DFT results

rev-vdW-DF2//r2SCAN+rVV10 gives the reaction [C5H7O2]* + Ru(EtCp)(NC4H4) → EtCp* + [C5H7O2]Ru(NC4H4) (Ru(EtCp)(NC4H4) = (ethylcyclopentadienyl)(pyrrolyl)ruthenium) at a full inhibitor layer of acetylacetone (enol) (bound by Hacac + NH2* → C5H7O2* + NH3; 3.4 per nm²), less one molecule per cell, on NH2/NH-terminated amorphous Si3N4 (4.3 NH2/nm², 4.3 NH/nm²) (1.16 nm² surface unit cell) (remark: not checked against measurements; from a constrained structure, not a true saddle; its edge-sharing tetrahedra may be unusually reactive; one patch of a glass that a learned potential made; the slab has a lower form) a transition-state energy (relative to the separated reactants) of 5.46 eV and an activation barrier (from the adsorbed state) of 6.18 eV.